- rhombohedral BaNi4O8 (barium nickel oxide) [R-3m]: HSE06 hybrid DFT volume 13.5 A^3/atom
- CaY2O4 [Pnma]: HSE06 hybrid DFT theoretical band-gap energy 5.32 eV
- Li2CuSb [F-43m]: HSE06 hybrid DFT theoretical band-gap energy 0.94 eV
- spinel magnesium thioaluminate: r2SCAN meta-GGA K0 87 GPa